{"formula": "Hg2OS", "sg": "I-42d", "xc": "LDA", "remark": "doubtful: it includes the strain energy of another functional's geometry", "formation energy from the elements [eV/atom]": -0.3}
{"formula": "Ga₂In₂SSe₃", "sg": "Pm, no. 6", "xc": "PET-MAD-S 1.6+D3(BJ) (machine-learned potential)", "formation energy from the elements [eV/atom]": -0.7}